D019 Mn3Ge, biaxially strained by +2.4% in the (0001) plane, cell otherwise fixed by PET-OMat-S (machine-learned potential) (remark: without LO-TO splitting) => maximum zone-center phonon frequency (no LO-TO splitting) 288 1/cm
Ca3Ag2Al (Cmmm) by BEEF-vdW => E_form -0.28 eV per atom